{"compound": "ZnAl2Se3S", "space_group": "Cm", "method": "GGA-PBEsol", "vt (polycrystal) [km s⁻¹]": 2.621, "Debye temperature ΘD from the average sound velocity [K]": 307.1}
{"compound": "hexagonal Co5Mo", "space_group": "P-62m", "method": "GGA-PBEsol", "vt (polycrystal) [km s⁻¹]": 3.631, "Debye temperature ΘD from the average sound velocity [K]": 544.6}
{"compound": "orthorhombic AlGaAs2", "space_group": "Pmm2", "method": "r²SCAN", "vt (polycrystal) [km s⁻¹]": 3.206, "Debye temperature ΘD from the average sound velocity [K]": 373.4}
{"compound": "Cu2SiSTeSe", "space_group": "P21", "method": "GGA-PBEsol", "vt (polycrystal) [km s⁻¹]": 2.416, "Debye temperature ΘD from the average sound velocity [K]": 293.7}
{"compound": "Na2TlInBr4", "space_group": "P2/m", "method": "GGA-PBEsol", "vt (polycrystal) [km s⁻¹]": 1.355, "Debye temperature ΘD from the average sound velocity [K]": 144.7}
{"compound": "orthorhombic InCaCl3", "space_group": "Cmcm", "method": "LDA", "vt (polycrystal) [km s⁻¹]": 1.870, "Debye temperature ΘD from the average sound velocity [K]": 211.0}
{"compound": "triclinic GaInCuAuTe3Se", "space_group": "P1", "method": "PET-OMat-S (machine-learned potential)", "vt (polycrystal) [km s⁻¹]": 1.718, "Debye temperature ΘD from the average sound velocity [K]": 185.0}
{"compound": "monoclinic Hg2CdZn3Se4Te2", "space_group": "Cm", "method": "Stillinger-Weber (force field)", "vt (polycrystal) [km s⁻¹]": 1.860, "Debye temperature ΘD from the average sound velocity [K]": 207.4}
{"compound": "orthorhombic Ca5Se4Te", "space_group": "Immm", "method": "GGA-PBEsol", "vt (polycrystal) [km s⁻¹]": 2.828, "Debye temperature ΘD from the average sound velocity [K]": 313.0}
{"compound": "tetragonal InTiSc2O", "space_group": "P4/mmm", "method": "GGA-PBEsol", "vt (polycrystal) [km s⁻¹]": 3.437, "Debye temperature ΘD from the average sound velocity [K]": 450.9}
{"compound": "monoclinic HgCu2GeTe2SSe", "space_group": "Cm", "method": "PET-MAD-S 1.6 (machine-learned potential)", "vt (polycrystal) [km s⁻¹]": 1.815, "Debye temperature ΘD from the average sound velocity [K]": 207.1}
{"compound": "monoclinic ZrHfLa2O7", "space_group": "Cm", "method": "MACE-MPA-0 (machine-learned potential)", "vt (polycrystal) [km s⁻¹]": 2.114, "Debye temperature ΘD from the average sound velocity [K]": 268.5}
{"compound": "monoclinic Pt8IrCo3", "space_group": "C2/m", "method": "MACE-MPA-0 (machine-learned potential)", "vt (polycrystal) [km s⁻¹]": 2.277, "Debye temperature ΘD from the average sound velocity [K]": 311.6}
{"compound": "monoclinic RhGaLi2O4", "space_group": "P2/m", "method": "GGA-PBEsol", "vt (polycrystal) [km s⁻¹]": 3.441, "Debye temperature ΘD from the average sound velocity [K]": 547.0}
{"compound": "Hf6ZrTiPd4", "space_group": "I4mm", "method": "PET-MAD-S 1.6 (machine-learned potential)", "vt (polycrystal) [km s⁻¹]": 1.699, "Debye temperature ΘD from the average sound velocity [K]": 213.7}
{"compound": "ZrGeO4", "space_group": "Cmmm", "method": "GAM", "vt (polycrystal) [km s⁻¹]": 4.247, "Debye temperature ΘD from the average sound velocity [K]": 622.8}
{"compound": "monoclinic SnLiCsBr2Cl4", "space_group": "C2", "method": "MACE-MPA-0+D3(BJ) (machine-learned potential)", "vt (polycrystal) [km s⁻¹]": 1.106, "Debye temperature ΘD from the average sound velocity [K]": 115.3}
{"compound": "orthorhombic Rb6Fr2Te3Se", "space_group": "Fmm2", "method": "PET-MAD-S 1.6 (machine-learned potential)", "vt (polycrystal) [km s⁻¹]": 1.165, "Debye temperature ΘD from the average sound velocity [K]": 104.2}
{"compound": "tetragonal Al3P2N", "space_group": "I-4m2", "method": "GGA-PBEsol", "vt (polycrystal) [km s⁻¹]": 4.518, "Debye temperature ΘD from the average sound velocity [K]": 590.0}
{"compound": "orthorhombic CdZnSr3Ba", "space_group": "Amm2", "method": "PET-MAD-S 1.6 (machine-learned potential)", "vt (polycrystal) [km s⁻¹]": 1.661, "Debye temperature ΘD from the average sound velocity [K]": 159.5}
{"compound": "orthorhombic Ir3Mg", "space_group": "Imm2", "method": "HSEsol", "vt (polycrystal) [km s⁻¹]": 2.929, "Debye temperature ΘD from the average sound velocity [K]": 403.8}
{"compound": "trigonal Al6PAs3Sb2", "space_group": "P3m1", "method": "GGA-PBEsol", "vt (polycrystal) [km s⁻¹]": 3.043, "Debye temperature ΘD from the average sound velocity [K]": 347.9}
{"compound": "La2TaVO8", "space_group": "I-4m2", "method": "PET-OMAD-S (machine-learned potential)", "vt (polycrystal) [km s⁻¹]": 2.641, "Debye temperature ΘD from the average sound velocity [K]": 349.8}
{"compound": "rhombohedral InNi2Fe2", "space_group": "R-3m", "method": "GGA-PBEsol", "vt (polycrystal) [km s⁻¹]": 2.077, "Debye temperature ΘD from the average sound velocity [K]": 300.7}
{"compound": "trigonal SiGe", "space_group": "P-3m1", "method": "PET-OMAD-S (machine-learned potential)", "vt (polycrystal) [km s⁻¹]": 3.442, "Debye temperature ΘD from the average sound velocity [K]": 410.6}
{"compound": "K2Li2Cd2Se3S", "space_group": "C2", "method": "GGA-PBEsol", "vt (polycrystal) [km s⁻¹]": 1.524, "Debye temperature ΘD from the average sound velocity [K]": 175.4}
{"compound": "monoclinic In2MgCl4", "space_group": "C2/m", "method": "GGA-PBEsol", "vt (polycrystal) [km s⁻¹]": 1.452, "Debye temperature ΘD from the average sound velocity [K]": 162.0}
{"compound": "Co2Sn3Pb", "space_group": "Fmm2", "method": "GGA-PBEsol", "vt (polycrystal) [km s⁻¹]": 2.283, "Debye temperature ΘD from the average sound velocity [K]": 287.5}
{"compound": "rhombohedral Bi3Al3KCs2H3", "space_group": "R3", "method": "SevenNet-l3i5 (machine-learned potential)", "vt (polycrystal) [km s⁻¹]": 1.227, "Debye temperature ΘD from the average sound velocity [K]": 130.8}
{"compound": "orthorhombic Hg2AuBSe2S2", "space_group": "Pmn21", "method": "r²SCAN", "vt (polycrystal) [km s⁻¹]": 1.537, "Debye temperature ΘD from the average sound velocity [K]": 181.5}
{"compound": "monoclinic Au4Ca2Ba2As3P", "space_group": "Cm", "method": "PET-OMAD-S (machine-learned potential)", "vt (polycrystal) [km s⁻¹]": 2.079, "Debye temperature ΘD from the average sound velocity [K]": 239.8}
{"compound": "W2SiGe", "space_group": "P2/m", "method": "HSE06", "vt (polycrystal) [km s⁻¹]": 2.424, "Debye temperature ΘD from the average sound velocity [K]": 329.9}